SevenNet-0 (machine-learned potential) run on rhombohedral Mg2Mn3AlSe8 (space group R-3m, no. 166) finished: formation energy = -0.72 eV/atom
HSE06@PBE run on paraelectric SbSI (space group Pnma, no. 62), +2.4% uniaxial strain along [010], other dimensions held finished: calculated smallest direct gap = 2.411 eV; vs measured: unstrained SbSI (paraelectric, Pnma): smallest direct gap 1.88 eV (along c, 298 K, E parallel to c, absorption edge)
PBEsol run on tetragonal La2Sb (space group I4/mmm, no. 139), +1.6% biaxial strain in the (001) plane, other dimensions held finished: mean distance to the nearest neighbour = 3.304 Å, shortest distance from Sb to its first shell of neighbours = 3.313 Å, longest distance from Sb to its first shell of neighbours = 3.395 Å
PBEsol run on β-MnO2 (space group P42/mnm) (remark: not the ground state) finished: lattice constant a = 4.414 Å, lattice constant c = 2.859 Å, density = 5.184 g/cm³, mean distance to the nearest neighbour = 1.878 Å; vs measured: a = 4.418 Å (pyrolusite, natural mineral from Java, X-ray diffraction), density 5.026 g/cm³ (rutile)
r2SCAN run on tetragonal PtS (space group P4_2/mmc, no. 131), +3% biaxial strain in the (100) plane finished: energy relative to the unstrained cell = 30.70 meV/atom, mean in-plane stress, positive in tension = 8.452 GPa
LDA run on orthorhombic CuSn4 (space group Ccce, no. 68), -1% biaxial strain in the (001) plane finished: volume = 22.5 Å³/atom
revPBE+D3 run on antifluorite Li2Te, -4.5% uniaxial strain along [001] finished: energy relative to the unstrained cell = 5.311 meV/atom, uniaxial stress, positive in tension = -1.685 GPa
PBE run on rhombohedral RhCu (space group R-3m, no. 166) finished: density of states within about 0.2 eV of the Fermi level = 1.403 states/eV per atom, mean Fermi velocity = 3.260 10⁵ m/s